According to r²SCAN+rVV10, a shorted capacitor of polar (Pca21) Hf0.5Zr0.5O2 (111) between Ru(0001) electrodes (6 cation planes thick, ordered alloy, hcp Ru strained to fit the film, abrupt single-domain model, polarization counted from cubic fluorite, polarized from bottom to top, with one added H atom just above cation plane 1 from the bottom (by its place in the cubic fluorite), one per 45 Å², neutral cell) (remark: not checked against measurements) has a formation energy of the added H (relative to H2 at 0 K, uncorrected) of 0.58 eV, an electron donation from the defect to the bottom electrode (BE) atoms by Bader partitioning of 0.25, a ΔNe (Bader, defect to top electrode's own atoms) of 0.05 and a Bader charge of the added H of 0.61 e. According to LAK on r²SCAN geometries, an In atom (bonded to 5 O; to 6 O without the defect; 3.48 Å from the defect) at interstitial H (charge -1; as H on metal; nearest metals In at 1.8 Å, Zn at 1.9 Å, In at 2.3 Å, Ga at 2.5 Å and Zn at 3.4 Å) in a-InGaZnO (In:Ga:Zn = 5:1:3) (remark: such values missed their lab check, which had only other elements; a learned potential made the glass; usually not the lowest form at this charge) has a ¹¹⁵In quadrupolar coupling constant C_Q of 159 MHz. At the DD-PBE0 on HSE06 geometries level, an As_O center in m-zirconium oxide (charge +2, spin 1/2, on the O site with 3 Zr at a mean 2.09 Å, about C1 symmetry, nucleus: O with 3 Zr at 2.04 to 2.15 Å, 2.67 Å from the atom with the most spin) (remark: this charge is never the stable one) shows a ¹⁷O A_iso of -14.7 MHz, an anisotropic part b of the ¹⁷O hyperfine interaction (A∥ = a_iso + 2b) of -6.32 MHz, a ¹⁷O nuclear quadrupole coupling e²Qq/h of -0.80 MHz and a Voronoi spin population of the atom of 0.042 electrons. According to r²SCAN+rVV10, a cubic MgO (210) slab model (rock salt, Fm-3m, 16 cation layers, no substrate) (2×1 slab, coverage of 2 H2O per 39 Å² on each face) (remark: not checked against measurements) has an expansion (+) or contraction (−) of the 7–8 cation layer spacing relative to bulk (numbering starts at the outermost layer, both faces averaged) of -0.6 % and an expansion (+) or contraction (−) of the 8–9 cation layer spacing relative to bulk (numbering starts at the outermost layer, both faces averaged) of 0.5 %. At the B2GP-PLYP-D3(BJ)//ωB97X-D3(BJ) level, the gas-phase ion-pair formation e⁻ + NbO(NH2)2 → Nb(NH2)2⁺ + O⁻ + e⁻ (remark: not checked against measurements) shows a minimum energy thermochemically required for the reaction at 0 K of 12.92 eV. According to optB88-vdW//rev-vdW-DF2, NH3-covered Ni/Si-terminated NiSi(010) (b < a < c setting) (cell cross-section 1.16 nm^2) (remark: not checked against measurements) has an integral adsorption energy per adsorbate at 0.9 nm⁻² (negative if bound) of -1.07 eV, an integral adsorption energy per adsorbate at 3.5 nm⁻² (negative if bound) of -0.89 eV, an integral adsorption energy per adsorbate at 5.2 nm⁻² (negative if bound) of -0.69 eV and an integral adsorption energy per adsorbate at 6.9 nm⁻² (negative if bound) of -0.58 eV. At the PBE0-D3(BJ)/SMD//B3LYP-D4 level, the aqueous cleavage of the Zr-O bond of Zr(OH)3-OSi(OH)3 (a cluster model of a silicate of Zr) by OH⁻ (3 further explicit waters, etchant at 1 mol/L, hydrolysis) (remark: this method missed its lab check; the change with temperature is unreliable; the metal has fewer neighbors than in many solids, so may react far more easily than its film; the metal may hold too few waters; ωB97M-V's barriers on metals are below measured ones; forms with a further bridge, which can be much lower, were left out) shows a base-10 logarithm of the per-bond Eyring rate in s⁻¹ at 80 °C and an etchant concentration of 1 mol L⁻¹ of 6.8. According to r2SCAN, an O dangling bond (backed by one Ge) with added H near the interface of GeO2 on Ge(001) (model 2) (in the amorphous GeO2, 4.3 Å away from interface 2) (remark: one site in one model; shallow levels aren't counted; a lower structure may be missing; includes a wider rearrangement of the stack) has a Fermi-level-independent charge state within the band gap of Ge of 0.00 e.